With r2SCAN+D3(BJ), we obtain for a sheet of Mo3S2Se4 (Cm) (2 layers) (remark: doubtful) a valence band maximum below the vacuum level of 4.94 eV. Calculations on a sheet of rhombohedral Sr2TeBr2 (R-3m) (layer number N = 1) with r2SCAN+D3(BJ) yield a valence band maximum below the vacuum level of 6.12 eV. Calculations on the (101) surface of Ba3Lu2O6 (I4/mmm) (8.4 Å film) with HSE06 yield a valence band maximum below the vacuum level of 4.97 eV. With PBEsol+D3, we obtain for the (11-20) surface of HgSbP (P3m1) (9.6 Å film) a valence band maximum below the vacuum level of 4.28 eV.